First-principles data

Q: What does r2SCAN give for orthorhombic LaMgB₃O₇ (Cmme) (at 300 K)?
A: The median mean free path of heat-carrying phonons is 26 nm, the median heat-carrier speed is 3.8 km s⁻¹ and the τ_median of heat-conducting phonons is 8.1 ps.

Q: What does r2SCAN give for tetragonal TlEuMo₂O₈ (P4/nnc) (at 300 K)?
A: The median mean free path of heat-carrying phonons is 2.6 nm, the median heat-carrier speed is 1.5 km s⁻¹ and the τ_median of heat-conducting phonons is 1.7 ps.